DFT results

[MACE-MPA-0 (machine-learned potential)] NiO, nanosheet: highest zone-centre vibration of the computed cell = 335.4 cm⁻¹
[PET-OMat-S (machine-learned potential)] ScAlSi (P-6m2): highest zone-centre vibration of the computed cell = 454.6 cm⁻¹
[CHGNet 0.3.0 (machine-learned potential)] Cd2VO4 (I4/mmm) (remark: doubtful: it relaxed to a cell whose proportions differ from the given one's by over 8%): highest zone-centre vibration of the computed cell = 997.8 cm⁻¹
[MACE-MPA-0 (machine-learned potential)] O3-NaCoO2 (R-3m): highest zone-centre vibration of the computed cell = 430.5 cm⁻¹
[rVV10] PbS (Pnma), constrained to the SnS lattice: highest zone-centre vibration of the computed cell = 256.9 cm⁻¹
[PET-OMat-S (machine-learned potential)] GeO, nanosheet: highest zone-centre vibration of the computed cell = 532.3 cm⁻¹
[DFT-PBE] MnS (R-3m), on the lattice of MnSe: highest zone-centre vibration of the computed cell = 233.7 cm⁻¹, largest spin moment on one atom = 4.303 μB; vs measured: unstrained MnS (α, Fm-3m): ordered moment = 5 μB (for Mn, low temperature, neutron diffraction)
[SevenNet-0 (machine-learned potential)] MnSe (R-3m), +1% biaxial strain in the (11-20) plane: highest zone-centre vibration of the computed cell = 193.3 cm⁻¹, energy relative to the unstrained cell = 1.643 meV/atom, mean in-plane stress, positive in tension = 1.300 GPa
[SevenNet-0 (machine-learned potential)] CaAl2HfO6 (Pmma), Pmma order with 67% unlike pairs: highest zone-centre vibration of the computed cell = 746.4 cm⁻¹, energy relative to the Imm2 order = 13.18 meV/atom
[DFT (LDA)] SnS (Pmn21) (remark: doubtful): highest zone-centre vibration of the computed cell = 119.9 cm⁻¹
[DFT-PBEsol] YGaO3 (R-3), R-3 order with 43% unlike pairs: highest zone-centre vibration of the computed cell = 639.8 cm⁻¹, energy relative to the R32 order with 71% unlike pairs = 31.88 meV/atom
[PET-MAD-S 1.6 (machine-learned potential)] Zr3TiN2 (Imma), Ima2-ordered: highest zone-centre vibration of the computed cell = 579.2 cm⁻¹, energy relative to the Amm2 order = 5.051 meV/atom